{"compound": "Ca2InPd(110)", "space_group": "P4/mmm", "system": "5.0 Å film", "method": "DFT (r2SCAN)", "work function [eV]": 3.04}
{"compound": "pyrite-type GeN2", "space_group": "Pa-3", "system": "S substituting for Ge, 1 in 8", "method": "PET-OMat-S+D3(BJ) (machine-learned potential)", "substitution energy [eV]": 3.99}
{"compound": "BiSe3Sn", "space_group": "P21/m", "method": "PET-OMat-S (machine-learned potential)", "lowest optical phonon at the zone centre (negative if imaginary) [cm⁻¹]": 38.54}
{"compound": "InAl2P2Sb", "space_group": "Imm2", "system": "Hg substituting for Al (next to 4 P), 1 in 10", "method": "DFT (r2SCAN)", "lattice constant a [Å]": 4.037, "lattice constant b [Å]": 4.175, "lattice constant c [Å]": 17.88, "mean distance from the doped site to its 4 nearest neighbours [Å]": 2.588, "change in volume per atom [%]": 1.103}
{"compound": "N2OTaY(110)", "space_group": "Pmc21", "system": "12.5 Å film", "method": "TASK", "ionization energy [eV]": 5.77}
{"compound": "CsCl-type CsH", "space_group": "Pm-3m", "observed": "CsH (rock-salt, Fm-3m): formation enthalpy -54.2 kJ/mol, or -0.281 eV/atom (298 K)", "method": "r2SCAN+D3(BJ)", "remark": "doubtful: it includes the strain energy of another functional's geometry", "formation energy [eV/atom]": -0.29}
{"compound": "Sc2Pd2Ga", "space_group": "Immm", "system": "(100) surface, 4.3 Å film", "method": "hybrid DFT (HSE06)", "remark": "doubtful: it includes the strain energy of another functional's geometry", "surface energy [J/m2]": 1.52}
{"compound": "Sr3CoC3N3", "space_group": "P63/m", "system": "(0001) surface, 10.7 Å film", "method": "N12-SX", "theoretical smallest direct gap [eV]": 1.020}
{"compound": "Al12Cr", "space_group": "Im-3", "method": "rMS-RPBEl", "theoretical band gap [eV]": 0.00}
{"compound": "Al3GePt4Y2", "space_group": "P-4m2", "method": "DFT (r2SCAN)", "density of states within about 0.4 eV of the Fermi level [states/eV per atom]": 0.413}
{"compound": "cubic Cu3N", "system": "Ga_Cu, 1 in 24", "method": "DFT (PBEsol)", "theoretical gap between filled and empty levels [eV]": 0.000}
{"compound": "TiV7", "space_group": "R-3m", "system": "neutral vanadium-on-Ti antisite, 32-atom cell", "method": "DFT (r2SCAN)", "mean outward shift of the defect site's first shell of neighbours [Å]": -0.035, "largest shift of a host atom [Å]": 0.080}
{"compound": "Ag2Pt3", "space_group": "P1", "system": "neutral V_Ag (site 2 of 4), 30-atom cell, Pt-rich", "method": "DFT (PBEsol)", "formation energy [eV]": 1.29}
{"compound": "Al2Co3Ga2Ir", "space_group": "Pmmm", "method": "hybrid DFT (HSE06)", "spin polarisation near the Fermi level [%]": -22.55, "largest spin moment on one atom [μB]": 1.381}
{"compound": "HfPt2Se8Ti", "system": "Nb_Pt (site 1 of 2) in a sheet, 1 in 4", "method": "DFT (r2SCAN)", "net spin moment of the cell [μB]": 1, "largest spin moment on one atom [μB]": 0.434}
{"compound": "CuHf2InO6", "space_group": "R3", "system": "neutral In_Hf (site 1 of 2), 40-atom cell, from the pure elements", "method": "r2SCAN+D3(BJ)", "remark": "doubtful", "formation energy [eV]": 5.66}